Cr1 Hf1 N3 Zr1 (Imm2), at 8 GPa
functional: PBE+rVV10L
remark: doubtful
electronic density of states near the Fermi level (within about 0.2 eV): 0.414 states/eV per atom

Mo1 O5 W1 (Amm2), +1.2% biaxial strain in the (001) plane
functional: PBEsol
electronic density of states near the Fermi level (within about 0.2 eV): 0.345 states/eV per atom
strain energy E_s: 5.822 meV/atom
mean in-plane stress σ_∥ (positive = tensile): 6.046 GPa

Al1 Cu4 Ni2 Pt1 (R-3m), at 6 GPa
functional: PBEsol
electronic density of states near the Fermi level (within about 0.2 eV): 0.494 states/eV per atom

AlB2-type tantalum diboride (P6/mmm), +2.25% shear strain between [11-20] and [1-100]
functional: PBE
electronic density of states near the Fermi level (within about 0.2 eV): 0.342 states/eV per atom
mean Fermi velocity ⟨v_F⟩: 8.531 10⁵ m/s
strain energy E_s: 3.318 meV/atom
shearing stress: 5.001 GPa

Fe3 Mn1 (Pm-3m)
functional: LAK
remark: doubtful
electronic density of states near the Fermi level (within about 0.2 eV): 1.569 states/eV per atom
mean Fermi velocity ⟨v_F⟩: 2.809 10⁵ m/s

Au2 Zr1 (I4/mmm)
functional: r2SCAN
electronic density of states near the Fermi level (within about 0.2 eV): 0.547 states/eV per atom
mean Fermi velocity ⟨v_F⟩: 2.581 10⁵ m/s

Nb1 O6 Sr2 Ti1 (P4/mmm)
functional: PBEsol
electronic density of states near the Fermi level (within about 0.2 eV): 0.188 states/eV per atom

Hf2 N5 Ti2 V1 (R-3m)
functional: PBE
electronic density of states near the Fermi level (within about 0.2 eV): 0.471 states/eV per atom

Hf3 Ni1 (P6_3/mmc), at 5 GPa
functional: PBE
electronic density of states near the Fermi level (within about 0.2 eV): 1.067 states/eV per atom

C2 W1 Zr1 (P-6m2), +1.2% biaxial strain in the (0001) plane
functional: r2SCAN
electronic density of states near the Fermi level (within about 0.2 eV): 0.581 states/eV per atom
mean Fermi velocity ⟨v_F⟩: 2.995 10⁵ m/s
strain energy E_s: 5.999 meV/atom
mean in-plane stress σ_∥ (positive = tensile): 6.943 GPa

Ni2 Pd1 Pt1 Si4 (Pm), +0.75% uniaxial strain along [010]
functional: PBEsol
electronic density of states near the Fermi level (within about 0.2 eV): 0.237 states/eV per atom
strain energy E_s: 0.227 meV/atom
σ_uniaxial (tensile > 0): 0.886 GPa

B31 nickel monosilicide
functional: PBE
electronic density of states near the Fermi level (within about 0.2 eV): 0.288 states/eV per atom

GdRu2Ge2 (I4/mmm), on the lattice of GdFe2Ge2
functional: r2SCAN
electronic density of states near the Fermi level (within about 0.2 eV): 0.550 states/eV per atom
largest on-site spin moment: 6.836 μB

Re1 Te4 Ti1 (P-6m2), at 1.5 GPa
functional: vdW-DF-cx
electronic density of states near the Fermi level (within about 0.2 eV): 0.733 states/eV per atom

CrWN2 (P-3m1)
functional: PBE
remark: doubtful
electronic density of states near the Fermi level (within about 0.2 eV): 0.689 states/eV per atom
mean Fermi velocity ⟨v_F⟩: 4.340 10⁵ m/s

Sn1 Te4 W1 (P3m1)
functional: r2SCAN+rVV10
electronic density of states near the Fermi level (within about 0.2 eV): 0.473 states/eV per atom